Calculated properties

Compound & Symmetry & System & Functional & Remark & Franck–Condon energy E$_{FC}$ in final charge state -2, from the ground-state geometry of initial charge state -3 [eV] & S (q = -2, from the q = -3 geometry) & Effective phonon energy at charge -2, -2/-3 configuration coordinate [meV] & Franck–Condon energy E$_{FC}$ in final charge state -3, from the ground-state geometry of initial charge state -2 [eV] & S (q = -3, from the q = -2 geometry) & Effective phonon energy at charge -3, -2/-3 configuration coordinate [meV] \\
\hline
monoclinic hafnia & P2$_1$/c, No. 14 & fluorine–calcium defect pair (F$_\text{i}$–Ca$_\text{Hf}$), total magnetic moment 1 μB for q = -2 and 0 μB for q = -3, metastable configuration at q = -3 & HISS & one charge is never the lowest (negative U); such values missed their lab check & 1.65 & 45 & 33 & 1.91 & 53 & 33 \\